Task: estimate the DFT (PBEsol) result for tetragonal WS (#109).
Answer: DOS within ~0.2 eV of EF 0.664 states/eV per atom, average Fermi velocity 4.513 10⁵ m/s, isotropically averaged Drude plasma energy 5.713 eV, in-plane Drude plasma frequency 6.358 eV, Drude plasma energy ħω_p along the c axis 4.132 eV and direction-averaged ρλ 8.110 10⁻¹⁶ Ω m²

Q: What does r2SCAN meta-GGA give for orthorhombic PtGe2 (#58) (+2.4% uniaxial strain along [001])?
A: The DOS within ~0.2 eV of EF is 0.398 states/eV per atom, the energy difference ΔE with respect to the unstrained lattice is 1.920 meV/atom and the σ_uniaxial (tensile > 0) is 1.083 GPa.

Task: estimate the r2SCAN meta-GGA result for TaC (Cmcm).
Answer: DOS within ~0.2 eV of EF 0.253 states/eV per atom and average Fermi velocity 7.664 10⁵ m/s

Q: What does DFT (PBEsol) give for MoNiCu2 (P4mm)?
A: The DOS within ~0.2 eV of EF is 0.685 states/eV per atom, the average Fermi velocity is 3.625 10⁵ m/s, the polycrystalline shear modulus in the Voigt-Reuss-Hill approximation is 86.84 GPa, the Hill Young's modulus EH is 228.7 GPa, the elastic stiffness constant C11 is 352.3 GPa and the elastic stiffness constant C12 is 120.6 GPa.

Q: What does rev-vdW-DF2 give for Mg2Pd3As (R-3m)?
A: The DOS within ~0.2 eV of EF is 0.524 states/eV per atom.

Task: estimate the HSE12 result for Pd5Zn2Cu (I4/mmm) (on the lattice of Pd5Au2Cu) (remark: doubtful).
Answer: DOS within ~0.2 eV of EF 0.410 states/eV per atom

Task: estimate the r2SCAN meta-GGA result for SrMg2PtCd (I4mm).
Answer: DOS within ~0.2 eV of EF 0.472 states/eV per atom, isotropically averaged Drude plasma energy 5.152 eV, in-plane Drude plasma frequency 5.132 eV, Drude plasma energy ħω_p along the c axis 5.193 eV, direction-averaged ρλ 14.19 10⁻¹⁶ Ω m² and basal-plane resistivity scaling figure of merit (ρ0λ) 13.87 10⁻¹⁶ Ω m²

Task: estimate the HSEsol result for MnP-type WP (#62) (+1% uniaxial strain along [100]).
Answer: DOS within ~0.2 eV of EF 0.287 states/eV per atom

Q: What does mBEEF give for PbNb2GaSb2 (P-4m2) (on the lattice of GeNb2GaSb2)?
A: The DOS within ~0.2 eV of EF is 0.357 states/eV per atom.

Q: What does r²SCAN+rVV10 give for orthorhombic Ti3Co (#71) (+4.5% shear strain between [100] and [001])?
A: The DOS within ~0.2 eV of EF is 1.080 states/eV per atom, the average Fermi velocity is 2.565 10⁵ m/s, the energy difference ΔE with respect to the unstrained lattice is 6.353 meV/atom and the shearing stress (τ) is 3.056 GPa.

Q: What does MS0 give for trigonal CV2 (#164) (+5.4% shear strain between [0001] and [1-100])?
A: The DOS within ~0.2 eV of EF is 0.441 states/eV per atom, the average Fermi velocity is 2.923 10⁵ m/s, the energy difference ΔE with respect to the unstrained lattice is 4.948 meV/atom and the shearing stress (τ) is 0.593 GPa.

Q: What does DFT (PBEsol) give for trigonal Pb2GeSi5 (#156) (on the lattice of Sn2GeSi5)?
A: The DOS within ~0.2 eV of EF is 0.153 states/eV per atom.

Task: estimate the LAK result for hexagonal YNi2Ga (#194).
Answer: DOS within ~0.2 eV of EF 0.570 states/eV per atom

Q: What does HSE06 hybrid DFT give for Fe2P-type Pd2Ge?
A: The DOS within ~0.2 eV of EF is 0.188 states/eV per atom.

Task: estimate the DFT (PBEsol) result for orthorhombic WPt (#51) (remark: doubtful: the average over energy may be far from the value at the Fermi level itself, and can even change the other way).
Answer: DOS within ~0.2 eV of EF 0.651 states/eV per atom

Q: What does r2SCAN meta-GGA give for tetragonal Zr2MoAg (#123)?
A: The DOS within ~0.2 eV of EF is 0.815 states/eV per atom and the average Fermi velocity is 3.972 10⁵ m/s.

Task: estimate the AM05+SOC result for Heusler FeCo2Ge (#225) (+0.8% uniaxial strain along [111]).
Answer: DOS within ~0.2 eV of EF 1.097 states/eV per atom, largest atomic spin magnetic moment 2.796 μB and maximum magnitude of the site-projected orbital moment 0.074 μB

Q: What does WC give for tetragonal TaMo7 (#139)?
A: The DOS within ~0.2 eV of EF is 0.556 states/eV per atom.

Task: estimate the optB88-vdW result for tetragonal Ta2Tl (#139).
Answer: DOS within ~0.2 eV of EF 0.697 states/eV per atom and average Fermi velocity 4.042 10⁵ m/s

Q: What does DFT (PBEsol) give for MgTaCu2 (P4/mmm)?
A: The DOS within ~0.2 eV of EF is 0.597 states/eV per atom, the average Fermi velocity is 5.670 10⁵ m/s, the polycrystalline shear modulus in the Voigt-Reuss-Hill approximation is 49.93 GPa, the Hill Young's modulus EH is 131.5 GPa, the elastic stiffness constant C11 is 165.5 GPa and the elastic stiffness constant C12 is 95.29 GPa.

Task: estimate the HSE06 hybrid DFT result for tetragonal HfPt2B2 (#139).
Answer: DOS within ~0.2 eV of EF 0.243 states/eV per atom

Task: estimate the r2SCAN meta-GGA result for tetragonal Au3Zn (#123).
Answer: DOS within ~0.2 eV of EF 0.264 states/eV per atom, average Fermi velocity 11.91 10⁵ m/s, isotropically averaged Drude plasma energy 8.524 eV, in-plane Drude plasma frequency 8.508 eV, Drude plasma energy ħω_p along the c axis 8.556 eV and direction-averaged ρλ 9.062 10⁻¹⁶ Ω m²

Task: estimate the DFT (PBEsol) result for monoclinic PbSiGe2 (#12) (+3% uniaxial strain along [010], other dimensions held).
Answer: DOS within ~0.2 eV of EF 0.084 states/eV per atom, energy difference ΔE with respect to the unstrained lattice 6.976 meV/atom and σ_uniaxial (tensile > 0) 2.782 GPa

Q: What does HSE06 hybrid DFT give for orthorhombic La5Ga (#65)?
A: The DOS within ~0.2 eV of EF is 1.011 states/eV per atom.

Task: estimate the r2SCAN meta-GGA result for SrPt5 (P6/mmm).
Answer: DOS within ~0.2 eV of EF 0.569 states/eV per atom

Q: What does r²SCAN+rVV10 give for cubic TiRh7 (#225)?
A: The DOS within ~0.2 eV of EF is 0.828 states/eV per atom.

Task: estimate the DFT-LDA result for tetragonal PtIr2CuAl4 (#99).
Answer: DOS within ~0.2 eV of EF 0.300 states/eV per atom

Task: estimate the DFT-LDA result for WVSiGe (Pmm2).
Answer: DOS within ~0.2 eV of EF 0.658 states/eV per atom

Q: What does HSE06 hybrid DFT give for hexagonal CaSc3 (#187)?
A: The DOS within ~0.2 eV of EF is 1.026 states/eV per atom and the average Fermi velocity is 1.976 10⁵ m/s.

Q: What does HSE06 hybrid DFT give for orthorhombic Ti5VNiPd (#25)?
A: The DOS within ~0.2 eV of EF is 0.664 states/eV per atom.

Q: What does optB88-vdW give for cubic NbAgNi4 (#216)?
A: The DOS within ~0.2 eV of EF is 0.704 states/eV per atom.

Q: What does r2SCAN meta-GGA give for tetragonal NiGe (#129) (-1.5% biaxial strain in the (110) plane)?
A: The DOS within ~0.2 eV of EF is 0.296 states/eV per atom, the average Fermi velocity is 6.013 10⁵ m/s, the energy difference ΔE with respect to the unstrained lattice is 7.035 meV/atom and the average in-plane stress (tensile positive) is -5.975 GPa.